First-principles data

We ran r²SCAN+rVV10 on tetragonal MgTaCo₂ (space group P4/mmm, no. 123) (+1.6% (001) biaxial strain, out-of-plane dimension fixed) and found that its electronic density of states near the Fermi level (within about 0.2 eV) is 0.497 states/eV per atom, its avg. Fermi velocity v_F is 3.814 10⁵ m/s, its spin polarization around the Fermi energy is 28.45 %, its highest spin moment of any atom is 1.052 μ_B, its strain energy is 8.086 meV per atom and its average in-plane stress (tensile positive) is 5.450 GPa.